Formula, Symmetry, Method, Result, measured
AgTe, "P21/c, #14", DFT-r2SCAN, electronic permittivity 14.78, -
TiO2, "P2/m, #10", DFT-r2SCAN, "electronic permittivity 6.36; lowest optical vibration 47 cm⁻¹; highest vibration at Γ, with the longitudinal shift 887 cm⁻¹; largest principal Born charge of Ti 7.81 e; largest principal refractive index 2.71", "TiO2 (rutile, P42/mnm): electronic permittivity 7.37 (weighted mean over directions)"
NaMgAs, "P4/nmm, #129", DFT-HSE06, "electronic permittivity 6.84; lowest optical vibration at Γ 79 cm⁻¹; highest vibration at Γ, with the longitudinal shift 320 cm⁻¹", -
Ag2PbSnTe3, Pnma, DFT-r2SCAN, electronic permittivity 21.16, -
Na3VO4, "Pmn21, #31", DFT-r2SCAN, electronic permittivity 2.56, -
pyrite FeS2, Pa-3, DFT-r2SCAN, "electronic permittivity 15.12; lowest optical vibration 219 cm⁻¹; highest vibration at Γ, with the longitudinal shift 448 cm⁻¹; largest principal refractive index 3.89; mean Born charge of Fe -3.50 e", electronic permittivity 19.8 (298 K)
CaHg2B6O12, "C2, #5", DFT-HSE06, "electronic permittivity 2.77; lowest optical vibration at Γ 25 cm⁻¹; highest vibration at Γ, with the longitudinal shift 1600 cm⁻¹", -
Hf5O7F6, "Pmma, #51", DFT-HSE06, "electronic permittivity 3.14; lowest optical vibration at Γ 31 cm⁻¹; highest vibration at Γ, with the longitudinal shift 896 cm⁻¹", -
CsAgBr2, "Cmcm, #63", DFT-r2SCAN, electronic permittivity 3.48, -
PbBiHg2F7, "P1, #1", DFT-HSE06, "electronic permittivity 2.93; lowest optical vibration at Γ 34 cm⁻¹; highest vibration at Γ, with the longitudinal shift 463 cm⁻¹", -
SnPO3F, "Cc, #9", DFT-r2SCAN, "electronic permittivity 2.72; lowest optical vibration at Γ 20 cm⁻¹; highest vibration at Γ, with the longitudinal shift 1212 cm⁻¹; mean frequency of the polar vibrations 85 cm⁻¹", -
LiBaLaCl6, "P3, #143", DFT-r2SCAN, electronic permittivity 3.36, -
Hf2GeN2I4, "Pm, #6", DFT-r2SCAN, electronic permittivity 5.91, -
CsClF4, "Cmmm, #65", DFT-HSE06, "electronic permittivity 2.20; lowest optical vibration at Γ -30 cm⁻¹; highest vibration at Γ, with the longitudinal shift 697 cm⁻¹", -
α-PbO2-type MgH2, -, DFT-r2SCAN, "electronic permittivity 3.71; lowest optical vibration at Γ 191 cm⁻¹; highest vibration at Γ, with the longitudinal shift 1500 cm⁻¹; mean frequency of the polar vibrations 597 cm⁻¹", -
SmAsO4, I41/a, DFT-r2SCAN, "electronic permittivity 3.71; lowest optical vibration 122 cm⁻¹; highest vibration at Γ, with the longitudinal shift 891 cm⁻¹; width of negative permittivity between 770 and 1250 cm⁻¹ 70 cm⁻¹", -
LiAuS, "Cmcm, #63", DFT-r2SCAN, electronic permittivity 6.04, -
RbIBr2, "P21/m, #11", DFT-r2SCAN, electronic permittivity 3.95, -
SrAl2Si2O8, "P-3, #147", DFT-r2SCAN, "electronic permittivity 2.47; lowest optical vibration 109 cm⁻¹; highest vibration at Γ, with the longitudinal shift 1270 cm⁻¹; polar coupling factor 1/ε∞ − 1/ε0 0.245", -
LuAgTe2, "I41/amd, #141", DFT-r2SCAN, electronic permittivity 10.74, -
YB3O6, "P-6m2, #187", DFT-r2SCAN, "electronic permittivity 2.23; lowest optical vibration at Γ -47 cm⁻¹; highest vibration at Γ, with the longitudinal shift 1539 cm⁻¹", -
Ca2WO5, P21/c, DFT-HSE06, "electronic permittivity 3.83; lowest optical vibration at Γ 61 cm⁻¹; highest vibration at Γ, with the longitudinal shift 891 cm⁻¹; mean frequency of the polar vibrations 145 cm⁻¹", -
NaSi2N3, "Cmc21, #36", DFT-r2SCAN, "electronic permittivity 3.90; lowest optical vibration 203 cm⁻¹; highest vibration at Γ, with the longitudinal shift 1262 cm⁻¹; polar coupling factor 1/ε∞ − 1/ε0 0.132", -
K3NbTe3Se, "Pnma, #62", DFT-r2SCAN, electronic permittivity 5.14, -
K2LiTlF6, "Fm-3m, #225", DFT-r2SCAN, "electronic permittivity 2.25; lowest optical vibration at Γ -56 cm⁻¹; highest vibration at Γ, with the longitudinal shift 502 cm⁻¹", -
ReSeS, "F-43m, #216", DFT-r2SCAN, "electronic permittivity 13.36; lowest optical vibration at Γ 101 cm⁻¹; highest vibration at Γ, with the longitudinal shift 473 cm⁻¹; polar coupling factor 1/ε∞ − 1/ε0 0.0013", -
KCuTe2, "P4/mbm, #127", DFT-r2SCAN, electronic permittivity 12.46, -
Ca4Ga3Al3O12Te, P-43n, DFT-r2SCAN, "electronic permittivity 2.97; lowest optical vibration at Γ 43 cm⁻¹; highest vibration at Γ, with the longitudinal shift 888 cm⁻¹; mean frequency of the polar vibrations 92 cm⁻¹", -
AlB2P3O12, "P1, #1", DFT-r2SCAN, "electronic permittivity 2.16; lowest optical vibration at Γ 56 cm⁻¹; highest vibration at Γ, with the longitudinal shift 1301 cm⁻¹", -
rocksalt PbSe, "Fm-3m, #225", DFT-r2SCAN, electronic permittivity 17.58, electronic permittivity 25.2 (rock-salt)
(H3O)LiSeO4, P1, DFT-r2SCAN, "electronic permittivity 2.35; lowest optical vibration at Γ 95 cm⁻¹; highest vibration at Γ, with the longitudinal shift 2966 cm⁻¹", -
K2BiCuCl6, R3, DFT-r2SCAN, electronic permittivity 3.36, -